- W (110), bare, reaction Ru(cymene)(chd) → RuC16H20* + H* + H* (in which further bonds part too; Ru(cymene)(chd) = (1,3-cyclohexadiene)(p-cymene)ruthenium), cell footprint 1.13 nm², gas pressure set to 10 Pa: transition-state theory on optB88-vdW//r2SCAN+rVV10 (remark: r2SCAN+rVV10 missed its lab check on sticking probabilities; from a constrained structure, not a true saddle; with estimated vibrations) log10 of the reaction probability per collision (250 °C) 0.0